First-principles data

Task: estimate the r2SCAN result for intermetallic Hf2V3Ru (R-3m).
Answer: reflectance at 450 nm 60 %, reflectance at 550 nm 64 %, reflectance at 633 nm 69 % and reflectance at 650 nm 69 %

Q: What does r2SCAN give for intermetallic Ta2V3Rh (P6_3/mmc)?
A: The reflectance at 450 nm is 61 %, the reflectance at 550 nm is 61 %, the reflectance at 633 nm is 60 % and the reflectance at 650 nm is 60 %.